First-principles data

crystal	system	method	remark	isotropic HFCC of ⁶⁷Zn [MHz]	⁶⁷Zn hyperfine coupling A_xx (smallest-magnitude principal value) [MHz]	⁶⁷Zn HFC tensor principal value of intermediate magnitude [MHz]	⁶⁷Zn hyperfine principal value (largest in magnitude) [MHz]
amorphous ternary oxide containing gallium and zinc in a mole ratio of 1 to 2	Zn atom (neighbours O at 1.91, 1.93, 2.11 and 2.48 Å; nearest metal Ga at 2.87 Å; 1.88 Å from the defect) at an O vacancy (charge +1; the missing O was bonded to 1 Ga and 2 Zn; nearest metals Ga at 1.6 Å, Zn at 1.9 Å, Zn at 2.1 Å, Ga at 2.9 Å and Zn at 3.4 Å)	HSE06 on r2SCAN geometries	not checked against measurements; a learned potential made the glass; the isotropic part lacks core polarization; this form is never the stable one in HSE06	27.9	18.2	24.3	41.4
amorphous ternary oxide containing gallium and zinc in a mole ratio of 1 to 5	Zn atom (neighbours O at 1.97, 2.00 and 2.04 Å; H at 1.67 Å; nearest metal Zn at 2.83 Å; 1.67 Å from the defect) at an O vacancy holding one H (charge 0; as H on metal; the missing O was bonded to 1 Ga and 2 Zn; nearest metals Ga at 1.8 Å, Zn at 1.9 Å, Zn at 1.9 Å, Zn at 3.2 Å and Zn at 3.3 Å)	HSE06 on r2SCAN geometries	not checked against measurements; a learned potential made the glass; it may ionize in a larger cell; the isotropic part lacks core polarization; this form is never the stable one in HSE06	-10.4	-7.1	-11.3	-12.8
amorphous InGaZnO4 of low density (5.24 g/cm³)	Zn atom (neighbours O at 1.91, 1.95 and 2.13 Å; H at 1.68 Å; nearest metal Zn at 2.85 Å; 1.68 Å from the defect) at an O vacancy holding one H (charge 0; as H on metal; the missing O was bonded to 1 In and 2 Zn; nearest metals Zn at 1.6 Å, Zn at 2.0 Å, In at 2.1 Å, Zn at 3.8 Å and In at 4.0 Å)	DFT (r2SCAN)	not checked against measurements; a learned potential made the glass; it may ionize in a larger cell; the isotropic part lacks core polarization; this form is never the stable one in HSE06	83.4	79.2	80.2	90.8